Simulation summary

## Mo1 Pd1 Pt1 [No. 65]
DFT-HSE06 results
elastic Debye temperature: 377.8 K

## Cd1 Cu2 Se2 Si1 Te2 [No. 42]
DFT-PBEsol results
elastic Debye temperature: 231.9 K

## Na2LiRhH6 [P-3m1]
DFT (LDA) results
elastic Debye temperature: 367.3 K

## Bi1 Lu5 Se4 [No. 71], in the Sc$_5$BiSe$_4$ lattice
DFT-r2SCAN results
elastic Debye temperature: 246.1 K

## copper germanium selenide [No. 8]
DFT-PBEsol results
elastic Debye temperature: 210.9 K
experiment: Cu2GeSe3 (tetragonal): Debye temperature 168 K (300 K)

## ZrTiPd2Si2 [R3m]
DFT-r2SCAN results
elastic Debye temperature: 398.9 K

## Ba5 O1 P2 Se1 [No. 123]
DFT-r2SCAN results
elastic Debye temperature: 231.0 K

## CuGa2Te4 [P-42m]
PET-OMAD-S (machine-learned potential) results
elastic Debye temperature: 172.6 K